compound; space group; functional; remark; magnetic moment per atom [μB/atom]; measured
LaFeSi; P4/nmm; DFT-r2SCAN; -; 0.00; -
Ni4Pd; I4/mmm; DFT-r2SCAN; -; 0.65; -
chalcopyrite AgInS2; I-42d; DFT-HSE06; -; 0.00; -
Ta2VO6; P42/mnm; r2SCAN+U; -; 0.00; -
Al; P6/mmm; DFT-r2SCAN; -; 0.00; -
VRh8; I4/mmm; DFT-r2SCAN; -; 0.00; -
YZrGa; I4/mmm; DFT-r2SCAN; the magnetic order is undecided; 0.01; -
ε-Mn4N; -; DFT-r2SCAN; -; 1.16; saturation moment per atom 0.24 μB (net moment per unit cell of Mn4N)
cubic Na2MoO4; -; DFT-r2SCAN; -; 0.00; -
PbCu2SeS2; Cmc21; DFT-r2SCAN; -; 0.00; -
ordered Hg0.2Cd0.8S; R3m; r2SCAN+rVV10; -; 0.00; -
TiCoPt2; P4/mmm; DFT-r2SCAN; -; 0.00; -